SiH3CH3 adsorbed on Si-terminated tetragonal MoSi2(112) precovered with 12.1 O per nm², 1.24 nm² cell by rev-vdW-DF2 (remark: the surface itself rearranges; the layer has a lower arrangement that the search missed; may include a further rebuilding of the surface) -> shortest bond from adsorbate H to surface Si 1.78 Å, C-H bond length within the adsorbate 1.10 Å, C-Si bond length within the adsorbate 1.86 Å, longest Si-H bond length within the adsorbate 1.56 Å
H_ad on the Si-terminated NbSi$_2$(10$\bar{1}$2) slab already carrying 6.5 Br adatoms per nm², 1.53 nm² cell by rev-vdW-DF2 (remark: the surface itself rearranges) -> shortest bond from adsorbate H to surface Si 1.70 Å, shortest bond from adsorbate H to surface Nb 1.88 Å